Simulation summary

Crystal	Case	Theory	Remark	Result
amorphous WO3 with 4.1 OH per nm² (a model of tungsten's native oxide)	MoCl5 adsorbed on a full inhibitor layer of 3-hexyne (bound by hexyne + H* → C6H11*; 2.7 per nm²), 1.46 nm² cell	transition-state theory on HSE06-D3(BJ)//r2SCAN+rVV10	not checked against measurements; one patch of a glass that a learned potential made; with estimated vibrations	Arrhenius activation energy of molecular desorption (400 °C) 0.72 eV; log10 of the rate constant of molecular desorption in s⁻¹ (250 °C) 9.6; log10 of the rate constant of molecular desorption in s⁻¹ (400 °C) 11.2; log10 of the rate constant of molecular desorption in s⁻¹ (550 °C) 12.1
Cu (111), bare	bis(hexafluoroacetylacetonato)copper adsorbed on a full inhibitor layer of aniline (bound by aniline → C6H6N* + ½ H2; 5.4 per nm²), less one molecule per cell,, supercell area of 1.48 nm²	transition-state theory on rev-vdW-DF2//r2SCAN+rVV10	not checked against measurements; crowded by its periodic images; with estimated vibrations	Arrhenius activation energy of molecular desorption (250 °C) 0.82 eV; log10 of the rate constant of molecular desorption in s⁻¹ (150 °C) 9.0; log10 of the rate constant of molecular desorption in s⁻¹ (250 °C) 10.9; log10 of the rate constant of molecular desorption in s⁻¹ (350 °C) 12.1
W (110), bare	bis(diethylamino)silane adsorbed on a full inhibitor layer of aniline (bound by aniline → C6H6N* + ½ H2; 2.7 per nm²), supercell area of 1.48 nm²	transition-state theory on r2SCAN+rVV10	not checked against measurements; with estimated vibrations	Arrhenius activation energy of molecular desorption (250 °C) 0.76 eV; log10 of the prefactor of molecular desorption in s⁻¹ (250 °C) 18.9; log10 of the rate constant of molecular desorption in s⁻¹ (150 °C) 9.8; log10 of the rate constant of molecular desorption in s⁻¹ (250 °C) 11.6; log10 of the rate constant of molecular desorption in s⁻¹ (350 °C) 12.7
a-Si$_3$N$_4$ surface at coverages of 4.3 nm⁻² for F and 4.3 nm⁻² for NH	methoxo(methyl)bis(methylcyclopentadienyl)hafnium adsorbed, supercell area of 1.16 nm²	transition-state theory on rev-vdW-DF2//r2SCAN+rVV10	not checked against measurements; one patch of a glass that a learned potential made; the slab has a lower form	Arrhenius activation energy of molecular desorption (250 °C) 0.79 eV; log10 of the rate constant of molecular desorption in s⁻¹ (150 °C) 9.6; log10 of the rate constant of molecular desorption in s⁻¹ (250 °C) 11.4; log10 of the rate constant of molecular desorption in s⁻¹ (350 °C) 12.6
Co (0001), bare	bis(ethylcyclopentadienyl)ruthenium adsorbed on a full inhibitor layer of trimethoxy(propyl)silane (bound by Si(nPr)(OMe)3 → SiC6H15O3* + ½ H2; 1.4 per nm²), less one molecule per cell,, supercell area of 1.47 nm²	transition-state theory on r2SCAN+rVV10	not checked against measurements; with estimated vibrations	Arrhenius activation energy of molecular desorption (250 °C) 1.30 eV; log10 of the prefactor of molecular desorption in s⁻¹ (250 °C) 18.2; log10 of the rate constant of molecular desorption in s⁻¹ (150 °C) 2.7; log10 of the rate constant of molecular desorption in s⁻¹ (250 °C) 5.7; log10 of the rate constant of molecular desorption in s⁻¹ (350 °C) 7.7
a-HfO$_2$ with an OH site density of 6.7 sites/nm²	acetone adsorbed, supercell area of 1.19 nm²	transition-state theory on HSE06-D3(BJ)//r2SCAN+rVV10	not checked against measurements; one patch of a glass that a learned potential made	Arrhenius activation energy of molecular desorption (250 °C) 0.97 eV; log10 of the rate constant of molecular desorption in s⁻¹ (150 °C) 5.6; log10 of the rate constant of molecular desorption in s⁻¹ (250 °C) 7.8; log10 of the rate constant of molecular desorption in s⁻¹ (350 °C) 9.3; log10 of the rate constant of molecular desorption in s⁻¹ (450 °C) 10.4
La$_2$O$_3$(0001) (hexagonal, hydroxylated, 10.0 OH/nm²)	MoF6 adsorbed, supercell area of 1.20 nm²	transition-state theory on optB88-vdW//r2SCAN+rVV10	not checked against measurements; includes a surface proton's move; the slab has a lower form; the surface has many forms, and lower ones may exist	Arrhenius activation energy of molecular desorption (250 °C) 3.17 eV; log10 of the rate constant of molecular desorption in s⁻¹ (150 °C) -19.0; log10 of the rate constant of molecular desorption in s⁻¹ (250 °C) -11.7; log10 of the rate constant of molecular desorption in s⁻¹ (350 °C) -6.8; log10 of the rate constant of molecular desorption in s⁻¹ (450 °C) -3.3
Pt (111), bare	tetrakis(dimethylamido)hafnium adsorbed on a full inhibitor layer of butanal (bound by butanal → C4H7O* + ½ H2; 5.4 per nm²), less one molecule per cell,, supercell area of 1.67 nm²	transition-state theory on optB88-vdW//r2SCAN+rVV10	not checked against measurements; the reference layer relaxed to a lower form; with estimated vibrations	Arrhenius activation energy of molecular desorption (250 °C) 0.82 eV; log10 of the rate constant of molecular desorption in s⁻¹ (150 °C) 9.3; log10 of the rate constant of molecular desorption in s⁻¹ (250 °C) 11.2; log10 of the rate constant of molecular desorption in s⁻¹ (350 °C) 12.5
model Ru native oxide: disordered RuO$_2$ overlayer on Ru(0001), 3.8 OH per nm²	tricarbonyl(trimethylenemethane)ruthenium adsorbed on a full inhibitor layer of acetylacetone (enol) (bound by Hacac + OH* → C5H7O2* + H2O; 2.5 per nm²), supercell area of 1.57 nm²	transition-state theory on rev-vdW-DF2//r2SCAN+rVV10	not checked against measurements; its electronic state is in doubt; one patch of a glass that a learned potential made; with estimated vibrations	Arrhenius activation energy of molecular desorption (250 °C) 0.72 eV; log10 of the rate constant of molecular desorption in s⁻¹ (150 °C) 9.0; log10 of the rate constant of molecular desorption in s⁻¹ (250 °C) 10.7; log10 of the rate constant of molecular desorption in s⁻¹ (350 °C) 11.8
Ru(0001) with O adatoms occupying 25% of the hcp hollow sites in a (2×2) array	methoxo(methyl)bis(methylcyclopentadienyl)hafnium adsorbed, supercell area of 1.01 nm²	transition-state theory on optB88-vdW//r2SCAN+rVV10	not checked against measurements; crowded by its periodic images	Arrhenius activation energy of molecular desorption (250 °C) 1.49 eV; log10 of the rate constant of molecular desorption in s⁻¹ (150 °C) 3.9; log10 of the rate constant of molecular desorption in s⁻¹ (250 °C) 7.3; log10 of the rate constant of molecular desorption in s⁻¹ (350 °C) 9.6; log10 of the rate constant of molecular desorption in s⁻¹ (450 °C) 11.2
a-MoO$_3$ surface (4.1 OH nm⁻²) representing the native oxide of molybdenum	bis(ethylcyclopentadienyl)ruthenium adsorbed on a full inhibitor layer of 3-hexyne (bound by hexyne + H* → C6H11*; 2.7 per nm²), less one molecule per cell,, supercell area of 1.46 nm²	transition-state theory on optB88-vdW//r2SCAN+rVV10	not checked against measurements; one patch of a glass that a learned potential made; with estimated vibrations	Arrhenius activation energy of molecular desorption (250 °C) 0.98 eV; log10 of the rate constant of molecular desorption in s⁻¹ (150 °C) 6.5; log10 of the rate constant of molecular desorption in s⁻¹ (250 °C) 8.8; log10 of the rate constant of molecular desorption in s⁻¹ (350 °C) 10.3
a-SiO$_2$ with an OH site density of 4.1 sites/nm²	bis(N,N'-diisopropylacetamidinato)manganese adsorbed, supercell area of 1.45 nm²	transition-state theory on r2SCAN+rVV10	not checked against measurements; one patch of a glass that a learned potential made; the slab has a lower form	Arrhenius activation energy of molecular desorption (250 °C) 1.78 eV; log10 of the prefactor of molecular desorption in s⁻¹ (250 °C) 21.6; log10 of the rate constant of molecular desorption in s⁻¹ (150 °C) 0.4; log10 of the rate constant of molecular desorption in s⁻¹ (250 °C) 4.5; log10 of the rate constant of molecular desorption in s⁻¹ (350 °C) 7.2; log10 of the rate constant of molecular desorption in s⁻¹ (450 °C) 9.2
bare TiC(100) surface	tricarbonyl(trimethylenemethane)ruthenium adsorbed on a full inhibitor layer of butanethiol (bound by BuSH → C4H9S* + H*; 2.5 per nm²), supercell area of 1.21 nm²	transition-state theory on r2SCAN+rVV10	not checked against measurements; with estimated vibrations	Arrhenius activation energy of molecular desorption (250 °C) 0.51 eV; log10 of the prefactor of molecular desorption in s⁻¹ (250 °C) 17.6; log10 of the rate constant of molecular desorption in s⁻¹ (150 °C) 11.4; log10 of the rate constant of molecular desorption in s⁻¹ (250 °C) 12.6
Rh (111), bare	tetrakis(dimethylamido)hafnium adsorbed on a full inhibitor layer of aniline (bound by aniline → C6H6N* + ½ H2; 3.0 per nm²), less one molecule per cell,, supercell area of 0.99 nm²	transition-state theory on rev-vdW-DF2//r2SCAN+rVV10	not checked against measurements; its electronic state is in doubt; r2SCAN+rVV10's magnetism here may be an artefact; with estimated vibrations	Arrhenius activation energy of molecular desorption (250 °C) 1.20 eV; log10 of the rate constant of molecular desorption in s⁻¹ (150 °C) 9.4; log10 of the rate constant of molecular desorption in s⁻¹ (250 °C) 12.2
bare amorphous Al$_2$O$_3$ surface	HfCl4 adsorbed on a full inhibitor layer of aniline (bound by aniline → C6H6N* + H*; 2.7 per nm²), supercell area of 1.11 nm²	transition-state theory on optB88-vdW//r2SCAN+rVV10	not checked against measurements; one patch of a glass that a learned potential made; with estimated vibrations	Arrhenius activation energy of molecular desorption (250 °C) 1.30 eV; log10 of the rate constant of molecular desorption in s⁻¹ (150 °C) 3.1; log10 of the rate constant of molecular desorption in s⁻¹ (250 °C) 6.1; log10 of the rate constant of molecular desorption in s⁻¹ (350 °C) 8.1
4H-SiC(0001) surface with one OH group bonded to each topmost Si	methoxo(methyl)bis(methylcyclopentadienyl)hafnium adsorbed, supercell area of 0.98 nm²	transition-state theory on r2SCAN+rVV10	not checked against measurements; on the hexagonally stacked one of this polytype's two terraces	Arrhenius activation energy of molecular desorption (250 °C) 0.71 eV; log10 of the prefactor of molecular desorption in s⁻¹ (250 °C) 18.7; log10 of the rate constant of molecular desorption in s⁻¹ (150 °C) 10.2; log10 of the rate constant of molecular desorption in s⁻¹ (250 °C) 11.8; log10 of the rate constant of molecular desorption in s⁻¹ (350 °C) 12.9
Si(100)-(2×1) with one Si–OH and one Si–H per dimer and all Si–OH sites along the same edge of the row	tetrakis(dimethylamido)hafnium adsorbed on a full inhibitor layer of (dimethylamino)trimethylsilane (bound by SiMe3(NMe2) + H* → SiC3H9* + C2H7N; 3.4 per nm²), less one molecule per cell,, supercell area of 1.18 nm²	transition-state theory on r2SCAN+rVV10	not checked against measurements; with estimated vibrations	Arrhenius activation energy of molecular desorption (250 °C) 0.72 eV; log10 of the prefactor of molecular desorption in s⁻¹ (250 °C) 19.1; log10 of the rate constant of molecular desorption in s⁻¹ (150 °C) 10.5; log10 of the rate constant of molecular desorption in s⁻¹ (250 °C) 12.2
wurtzite CoO(0001) with 5.7 bridging OH per nm² (a model of cobalt's native oxide)	bis(cyclopentadienyl)dimethylhafnium adsorbed, 1.40 nm² cell	transition-state theory on rev-vdW-DF2//r2SCAN+rVV10	not checked against measurements; this method nearly closes the oxide's gap	Arrhenius activation energy of molecular desorption (250 °C) 0.53 eV; log10 of the rate constant of molecular desorption in s⁻¹ (150 °C) 11.3; log10 of the rate constant of molecular desorption in s⁻¹ (250 °C) 12.5
bare TiN(100) surface	MoO2Cl2 adsorbed on a full inhibitor layer of 2,2,6,6-tetramethyl-3,5-heptanedione (enol) (bound by Hthd → C11H19O2* + ½ H2; 1.7 per nm²), supercell area of 1.78 nm²	transition-state theory on rev-vdW-DF2//r2SCAN+rVV10	not checked against measurements; it binds more strongly between the inhibitors; its electronic state is in doubt; the adsorbed precursor is ionized, so this holds only at about one per cell; with estimated vibrations	Arrhenius activation energy of molecular desorption (400 °C) 0.88 eV; log10 of the rate constant of molecular desorption in s⁻¹ (250 °C) 7.9; log10 of the rate constant of molecular desorption in s⁻¹ (400 °C) 9.8; log10 of the rate constant of molecular desorption in s⁻¹ (550 °C) 11.0
bare cubic TaN(100), distorted	aniline adsorbed, supercell area of 1.54 nm²	transition-state theory on optB88-vdW//r2SCAN+rVV10	not checked against measurements; a structure isn't fully relaxed; its electronic state is in doubt; the ideal slab's distortion is peculiar to this cell	Arrhenius activation energy of molecular desorption (250 °C) 2.12 eV; log10 of the rate constant of molecular desorption in s⁻¹ (150 °C) -6.2; log10 of the rate constant of molecular desorption in s⁻¹ (250 °C) -1.4; log10 of the rate constant of molecular desorption in s⁻¹ (350 °C) 1.9; log10 of the rate constant of molecular desorption in s⁻¹ (450 °C) 4.2
a-InGaZnO$_4$ with an OH site density of 6.9 sites/nm²	methoxo(methyl)bis(methylcyclopentadienyl)hafnium adsorbed, supercell area of 1.16 nm²	transition-state theory on ωB97M-V//r2SCAN+rVV10	not checked against measurements; one patch of a glass that a learned potential made; the slab has a lower form	Arrhenius activation energy of molecular desorption (250 °C) 1.54 eV; log10 of the rate constant of molecular desorption in s⁻¹ (150 °C) 3.8; log10 of the rate constant of molecular desorption in s⁻¹ (250 °C) 7.3; log10 of the rate constant of molecular desorption in s⁻¹ (350 °C) 9.7; log10 of the rate constant of molecular desorption in s⁻¹ (450 °C) 11.4
native copper oxide modeled as Cu$_2$O(100) with 5.6 bridging OH nm⁻²	HfCl4 adsorbed on a full inhibitor layer of bis(dimethylamino)dimethylsilane (bound by SiMe2(NMe2)2 + H* → SiC4H12N* + C2H7N; 1.4 per nm²), less one molecule per cell,, supercell area of 1.43 nm²	transition-state theory on rev-vdW-DF2//r2SCAN+rVV10	not checked against measurements; with estimated vibrations	Arrhenius activation energy of molecular desorption (250 °C) 1.38 eV; log10 of the rate constant of molecular desorption in s⁻¹ (150 °C) 0.6; log10 of the rate constant of molecular desorption in s⁻¹ (250 °C) 3.7; log10 of the rate constant of molecular desorption in s⁻¹ (350 °C) 5.9
amorphous Ta2O5 with 4.7 OH per nm², carrying the product of O-H* + Mo(NMe2)4 → O-Mo(NMe2)3* + HNMe2 (with further changes of bonds)	H2 adsorbed, supercell area of 1.27 nm²	transition-state theory on rev-vdW-DF2//r2SCAN+rVV10	not checked against measurements; one patch of a glass that a learned potential made; the precursor's own reaction is doubtful; the slab has a lower form	Arrhenius activation energy of molecular desorption (250 °C) 0.05 eV; log10 of the rate constant of molecular desorption in s⁻¹ (150 °C) 12.8; log10 of the rate constant of molecular desorption in s⁻¹ (250 °C) 13.0; log10 of the rate constant of molecular desorption in s⁻¹ (350 °C) 13.0; log10 of the rate constant of molecular desorption in s⁻¹ (450 °C) 13.1
hydroxylated wurtzite ZnO(0001), with 5.6 bridging OH per nm²	tetrakis(ethylmethylamido)hafnium adsorbed, 1.08 nm² cell	transition-state theory on optB88-vdW//r2SCAN+rVV10	not checked against measurements; includes a rearrangement of the surface; the polar slab has an unscreened field	Arrhenius activation energy of molecular desorption (250 °C) 3.12 eV; log10 of the rate constant of molecular desorption in s⁻¹ (150 °C) -12.3; log10 of the rate constant of molecular desorption in s⁻¹ (250 °C) -5.2; log10 of the rate constant of molecular desorption in s⁻¹ (350 °C) -0.4; log10 of the rate constant of molecular desorption in s⁻¹ (450 °C) 3.1